According to r²SCAN, TiPd2CuAu (P21/m) has a ħω_p (intraband, unscreened) of 3.69 eV, an unscreened plasma energy (minimum over polarisation directions) of 3.15 eV, a lowest plasmon frequency of 10.16 eV, a total solar absorptance of an opaque surface of 41 %, a luminous transmittance of a 10 nm thick film of 16 % and a spectral width of the hyperbolic regime of 0.00 eV.
According to r²SCAN+U, KCe(SO4)2·H2O (P21/c) has a formation energy from the elements of -2.1 eV/atom.
According to r²SCAN+rVV10 shifted to the HSE06 gap, C8H2Ag5N5O9 (P-1) has a long-wavelength refractive index of 2.11, an ε∞ of 4.44, a n at 589 nm of 2.24, a long-wavelength refractive-index anisotropy of 0.491, a birefringence Δn at 589 nm of 0.627 and a reciprocal dispersive power of 8.9.
At the r²SCAN level, Ba3ScIr2O9 (P-3m1) shows an average spin moment per Ir atom including induced moments of 1.49 μB.